DFT results

Compound  Space group  Theory  Bulk modulus B_0 [GPa]
intermetallic Sr₅Cu₂Zn  I4/mcm  r²SCAN  23
titanium silver carbide (Ti₂AgC)  R3̄m  r²SCAN  132
Ba2CoUO6  Fm-3m  r2SCAN+U  122
ScZr12Zn3  P4/mmm  r²SCAN  92
intermetallic Zr₃Fe₈Sn  R3m  r²SCAN  145
La5Sn4  Pnma  r²SCAN  48
tungsten boride (W₄B₃)  C2/m  r²SCAN  331
Bi2B8O15  P-1  r²SCAN  31
titanium vanadium oxide (TiVO₄)  C2/m  r2SCAN+U  177
yttrium gallium carbide (Y₃GaC)  Imma  r²SCAN  82
intermetallic Ti₃VCo₄  P4/mmm  r²SCAN  172
scandium zirconium nickel silicide (Sc₂ZrNi₄Si₄)  Immm  r²SCAN  161
intermetallic YCu₂In₅  Immm  r²SCAN  73
Mg2Rh3Sn  Cmmm  r²SCAN  148
intermetallic Nb₄Rh₅In  P4/mmm  r²SCAN  220
barium gallium iodide (Ba₅GaI₅)  C2/m  r2SCAN+rVV10  14
C₈H₁₀Br₂MnN₄O₂  C2/c  r2SCAN+rVV10  17
intermetallic Sr₂Pt₂Ga₃Sn  Cm  r²SCAN  63
ytterbium copper antimonide (YbCuSb)  P6₃/mmc  r²SCAN  63
lanthanum manganese scandium oxide (LaMn₃Sc₄O₁₂)  Im3̄  r2SCAN+U  188
C₅H₁₂CdCl₃N  Cc  r2SCAN+rVV10  18
intermetallic BaBi₃  Pm3̄m  r2SCAN+rVV10  45
Sr₄SbAsO  I4mm  r2SCAN+rVV10  47
intermetallic CaAuGa₂Al  Imm2  r²SCAN  78